Calculated properties

compound	system	theory	remark	thermochemical threshold energy at 0 K [eV]
SOF + F⁺ + 2e⁻ channel in the electron ionization of gas-phase SOF2	-	r2SCAN-D4//ωB97X-D3(BJ)	not checked against measurements	21.49
gas-phase ion-pair formation e⁻ + SiH3(StBu) → SiH3⁻ + StBu⁺ (rearranged) + e⁻	-	PBE0-D3(BJ)//ωB97X-D3(BJ)	not checked against measurements	8.49
gas-phase DEA reaction AlH2(NCO) + e⁻ → AlH(NCO)⁻ + H	-	PBE0-D3(BJ)//ωB97X-D3(BJ)	not checked against measurements	1.85
the gas-phase ion-pair formation e⁻ + C5Me5 → C9H12⁺ (SMILES CC1=C(C)C(C)=C(C)[C]1) + CH3⁻ + e⁻	parent molecule: pentamethylcyclopentadienyl radical	r2SCAN-D4//ωB97X-D3(BJ)	not checked against measurements; a ground state's spin is unsure	11.26
reaction Ir(OH)2(g) + e⁻ → Ir(OH)(g) + OH⁺(g) + 2e⁻	-	ωB97M-V//ωB97X-D3(BJ)	not checked against measurements; a ground state's spin is unsure; spin-contaminated	16.89
gas-phase DEA reaction CF3CH2CH3 + e⁻ → CF3CH2CH2⁻ + H	parent molecule: 1,1,1-trifluoropropane	ωB97M-V//ωB97X-D3(BJ)	not checked against measurements	3.76
gas-phase dissociative electron attachment e⁻ + SiH2(SiMe3) → SiH2⁻ + SiMe3	-	B2GP-PLYP-D3(BJ)//ωB97X-D3(BJ)	not checked against measurements	1.57
reaction Mo(C6H6)2(g) + e⁻ → Mo(C6H6)(g) + C6H6⁺(g) + 2e⁻	-	PBE0-D3(BJ)//ωB97X-D3(BJ)	not checked against measurements	12.53
gas-phase dissociative ionization e⁻ + SiH3Et → SiH3⁺ + C2H5 + 2 e⁻	-	PBE0-D3(BJ)//ωB97X-D3(BJ)	not checked against measurements	11.65
W(OH)⁺ + OH + 2e⁻ channel in electron ionization of gas-phase W(OH)2	-	B2GP-PLYP-D3(BJ)//ωB97X-D3(BJ)	not checked against measurements; a ground state's spin is unsure	12.86
the gas-phase dissociative electron attachment e⁻ + Ge(O)Me2 → Ge(O)Me + CH3⁻	-	CCSD(T)//ωB97X-D3(BJ)	not checked against measurements	2.86
gas-phase ion-pair formation e⁻ + GaMe3(AsH3) → GaMe3⁻ + AsH3⁺ + e⁻	-	ωB97M-V//ωB97X-D3(BJ)	not checked against measurements	10.11
gas-phase ion-pair formation e⁻ + SiMe3(NC4H8) → SiMe3⁻ + NC4H8⁺ (rearranged) + e⁻	ligand: pyrrolidino	ωB97M-V//ωB97X-D3(BJ)	not checked against measurements	8.39
gas-phase dissociative electron attachment e⁻ + AuMe(C2H4) → Au(C2H4) + CH3⁻	-	ωB97M-V//ωB97X-D3(BJ)	not checked against measurements	3.24
dipolar dissociation (DD) channel e⁻ + RhO(OH) → O⁻ + [Rh(OH)]⁺ + e⁻ (gas phase)	-	B2GP-PLYP-D3(BJ)//ωB97X-D3(BJ)	not checked against measurements; a ground state's spin is unsure	11.38
gas-phase dissociative electron attachment e⁻ + ZnMe2(OMe2) → ZnMe(OMe2) + CH3⁻	-	ωB97M-V//ωB97X-D3(BJ)	not checked against measurements	3.19
SnClI2 + I⁺ + 2e⁻ channel in the electron ionization of gas-phase SnClI3	-	ωB97M-V//ωB97X-D3(BJ)	not checked against measurements	12.56
gas-phase dissociative ionization e⁻ + Ru(EtCp)Et(CO) → Ru(EtCp)(CO) + C2H5⁺ + 2 e⁻	-	ωB97M-V//ωB97X-D3(BJ)	not checked against measurements	10.94
gas-phase dissociative ionization e⁻ + ZrEtCl3 → ZrCl3 + C2H5⁺ + 2 e⁻	-	CCSD(T)//ωB97X-D3(BJ)	not checked against measurements	10.94
gas-phase dissociative ionization e⁻ + n-Si4H10 → SiH3SiH2SiH2SiH2⁺ (rearranged) + H + 2 e⁻	parent molecule: tetrasilane	CCSD(T)//ωB97X-D3(BJ)	not checked against measurements	10.22
gas-phase ion-pair formation e⁻ + MoCp(OMe)2 → MoCp(OMe)⁺ + OCH3⁻ + e⁻	-	PBE0-D3(BJ)//ωB97X-D3(BJ)	not checked against measurements	7.55
the gas-phase dissociative electron attachment e⁻ + SnCl2(SMe2) → SnCl(SMe2)⁻ (as loosely held pieces) + Cl	-	ωB97M-V//ωB97X-D3(BJ)	not checked against measurements	3.15
reaction MoCl(OH)(g) + e⁻ → MoCl(g) + OH⁺(g) + 2e⁻	-	PBE0-D3(BJ)//ωB97X-D3(BJ)	not checked against measurements	16.88
ion-pair dissociation of gaseous MnCl into Mn⁺ and Cl⁻ by electron impact	-	B2GP-PLYP-D3(BJ)//ωB97X-D3(BJ)	not checked against measurements	7.26
the gas-phase dissociative electron attachment e⁻ + SiCl2I → SiCl2 + I⁻	-	ωB97M-V//ωB97X-D3(BJ)	not checked against measurements	-1.75
the gas-phase dissociative ionization e⁻ + BCl(NH2)2 → BCl(NH2) + NH2⁺ + 2 e⁻	-	CCSD(T)//ωB97X-D3(BJ)	not checked against measurements	16.60
dipolar dissociation (DD) channel e⁻ + SiH3(NSi2H6) → H⁻ + [SiH2(NSi2H6)]⁺ + e⁻ (gas phase)	-	B2GP-PLYP-D3(BJ)//ωB97X-D3(BJ)	not checked against measurements	9.80
gas-phase dissociative electron attachment e⁻ + Fe(CO)3(SMe2) → Fe(CO)3⁻ + Me2S	-	B2GP-PLYP-D3(BJ)//ωB97X-D3(BJ)	not checked against measurements; a ground state's spin is unsure; spin-contaminated	-0.46
CFCl + F⁺ + 2e⁻ channel in the electron ionization of gas-phase CF2Cl	-	PBE0-D3(BJ)//ωB97X-D3(BJ)	not checked against measurements	21.60
the gas-phase dissociative electron attachment e⁻ + SiH3(iPr-amd) → SiH3⁻ + iPr-amd	iPr-amd: N,N'-diisopropylacetamidinato	B2GP-PLYP-D3(BJ)//ωB97X-D3(BJ)	not checked against measurements	2.73
gas-phase electron-impact dissociative ionization e + CF2ICF2I → CF2I⁺ + CF2I + 2e	parent molecule: tetrafluoro-1,2-diiodoethane	CCSD(T)//ωB97X-D3(BJ)	-	11.76
electron-induced fragmentation of a free AlCl(NiPr2) molecule into AlCl + NiPr2⁺ + 2e⁻ with the ion in a rearranged structure	-	B2GP-PLYP-D3(BJ)//ωB97X-D3(BJ)	not checked against measurements	6.96